Calculated properties

With r2SCAN, we obtain for bromine diffusing interstitially in hexagonal TaN [P-62m, hexagonal] (kick-out configuration with Br in place of N at the energy minimum, taken at the highest saddle for 3D migration, with 5 Ta and 4 N around Br and host N away from the lattice positions) a Bader charge of Br of -0.63 e and a Bader volume of Br of 15.3 Å³.
Calculations on MgZnO2 (Pmc21) with Mo on 3.12% of the Mg sites (6.6×10²⁰ cm⁻³) (ordered alloy, periodic array of neutral dopants, at the undoped r2SCAN lattice, site symmetry 1, no spin-orbit coupling) with r2SCAN (remark: not checked against measurements; another form is close in energy, and other methods may prefer it) yield a magnetic moment per dopant of 3 μB, a magnetic moment on Mo of 2.34 μB and a magnetic moment on Mo's neighbors of 0.23 μB.
Calculations on Rh(CH$_{2}$CHCH$_{2}$)(CO)$_{2}$(ad) → Rh(CH$_{2}$CHCH$_{2}$)(CO)(ad) + CO(ad) on RhSi(011) (MnP prototype, axis lengths b < a < c, Si-terminated) with Si precoverage 12.6 nm⁻² (slab area 1.58 × 10⁻¹⁴ cm² per cell) with harmonic transition-state theory on RPBE//rev-vdW-DF2 (remark: the barrier may be too high, as the path starts above the reactants' lowest state; the search may have missed a lower arrangement of the layer; may be too fast, as any rise to the separated fragments isn't counted) yield a log10 of the reaction probability per collision from the gas (300 °C) of -11.6.
Calculations on the dissociation SiH$_{3}$CH$_{3}$* → SiH$_{2}$CH$_{3}$* + H* on the mixed Ru/Si-terminated RuSi(110) surface (CsCl structure) precovered with 3.1 PF$_{3}$ per nm² (slab area 0.97 × 10⁻¹⁴ cm² per cell) with harmonic transition-state theory on optB88-vdW//rev-vdW-DF2 (remark: the same calculation in rev-vdW-DF2 missed its lab check on clean surfaces' barriers) yield a log10 of the backward rate constant in s⁻¹ (300 °C, per site at unit coverages) of 9.2 and a log10 of the reaction probability per collision from the gas (300 °C, if the layer doesn't block it) of 0.0.
Calculations on an In atom (bonded to 5 O; 3.94 Å from the defect) at an O vacancy holding two H (charge 0; as two H on metals; the missing O was bonded to 4 In; nearest metals In at 2.1 Å, In at 2.2 Å, In at 2.4 Å, In at 2.9 Å and In at 3.9 Å) in amorphous In$_{2}$O$_{3}$ with HSE06 on r2SCAN geometries (remark: such values missed their lab check, which had only other elements; a learned potential made the glass; the sign means little, as η is near 1) yield a quadrupole coupling C_Q of ¹¹⁵In of -172 MHz.
Calculations on a surface W atom (bonded to 10 W, and to N of the adsorbate; 0.1 Å above the adsorbate-free surface's top heavy atom) beside intact adsorbed BuNH2 on bare W(110) (coverage 0.88 per nm²) with RPBE ΔSCF on r2SCAN+rVV10 geometries (remark: its lab check passed, but had no case like this) yield a core-level W 4f7/2 binding energy (from the Fermi level, calibrated to one measured line) of 31.31 eV and a core-level W 4f7/2 binding-energy shift (relative to the substrate's own line) of -0.08 eV.
Calculations on the wet-etch step in which aqueous NH$_{2}$O⁻ breaks the SiH$_{2}$-Si bond on a Si(100)-like edge of the H-capped Si10 cage (microsolvated by 3 extra waters, 1 mol/L etchant, associative route) with ωB97M-V/C-PCM//B3LYP-D4 (remark: this method missed its lab check; no saddle was found, so a constrained structure stands in for it; in ωB97M-V/SMD it lies below a neighboring minimum, so is no barrier from that side) yield a Gibbs energy of the third transition state relative to the separated reactants (Si-O forms, 25 °C) of 34.2 kJ/mol.
With r2SCAN molecular dynamics, we obtain for the Mo PKA in MoS$_{2}$ (2H stacking, CN = 6 (S), 150-atom cell, 0 K, cell parameters from r2SCAN+rVV10, launched in the [0.69 0.31 -1 -0.51] direction, 31° off the nearest bond, miss distance 1.2 Å from the S atom 2.1 Å in front) a greatest kinetic energy of any other atom (after a recoil of 6.91 eV) of 1.6 eV, a greatest kinetic energy of any other atom (after a recoil of 11.9 eV) of 3.0 eV, a greatest kinetic energy of any other atom (after a recoil of 14.3 eV) of 3.6 eV, a greatest kinetic energy of any other atom (after a recoil of 17.2 eV) of 4.5 eV, a greatest kinetic energy of any other atom (after a recoil of 20.6 eV) of 5.5 eV and a greatest kinetic energy of any other atom (after a recoil of 22.6 eV) of 6.1 eV.
With LAK on r2SCAN geometries, we obtain for InAs (F-43m) with Cl replacing 3.12% of the As atoms (5.6×10²⁰ cm⁻³) (periodic array of neutral dopants, at the undoped r2SCAN+rVV10 lattice, site symmetry mm2, no spin-orbit coupling) (remark: not checked against measurements; the host is distorted throughout the cell; other states lie between the host-like edges) a calculated change in the band gap on doping (between the host-like band edges) of 0.264 eV.
With r2SCAN+rVV10, we obtain for hexagonal La$_{2}$O$_{3}$(0001) dosed from the pristine state to 0.8 adsorbed HCl per nm² (periodic surface cell, 1.20 nm² in area) (remark: from a provisional projection) a mean Cl-La ICOHP (added Cl bonded to 2 La) of -2.29 eV and a mean Cl-La bond order ICOBI (added Cl bonded to 2 La) of 0.37.
With r2SCAN, we obtain for interstitial N next to interstitial N in wurtzite AlN [P63mc] (charge -1, C1 symmetry, atom: the other of the defect's two N, with 2 N and 2 Al as neighbours) (remark: the defect has a further local mode, which wasn't calculated) an on-site force constant (stiffest axis, with all other atoms held) of 51.8 eV/Å², an on-site force constant (middle axis, with all other atoms held) of 38.8 eV/Å² and an on-site force constant (softest axis, with all other atoms held) of 10.3 eV/Å².
With r2SCAN molecular dynamics, we obtain for one impact of a neutral 25 eV F atom on F/Si(100)-(2×1) (two F per dimer, one on each atom) (θ = 0°, impact point 0.1 Å from the uppermost Si atom, impact parameter 0.59 Å to an F at +1.5 Å and 0.10 Å to an Si at 0 Å relative to the top, T$_{s}$ = 0 K) (remark: not checked against measurements; one trajectory, not a mean) a relaxed depth of the F that stays (below the host's highest atom, negative above it) of -0.9 Å, a number of the slab's bonds left broken (between the atoms that remain, after relaxing) of 1 and a number of new bonds in the slab (between the atoms that remain, after relaxing) of 0.00.